Formula  Symmetry  Case  Method  Remark  Result
HfTiNiW3  R3m, no. 160  -  WC  -  calculated bandgap energy 0.00 eV
Cs2Cd2BrCl5  Cm, no. 8  fixed Cs2Pb2BrCl5 cell  PBEsol  -  lowest zone-center optical phonon frequency (negative if imaginary) -33.67 cm⁻¹; average high-frequency dielectric constant 3.232; long-wavelength index of refraction (isotropic average) 1.798
ordered MgS0.8Te0.2  I-4m2, no. 119  -  LDA  -  static k value 7.1
SrYZn2Ga2  P-3m1, no. 164  -  PET-OMat-S (machine-learned potential)  without LO-TO splitting  ω_max(Γ) 191 cm⁻¹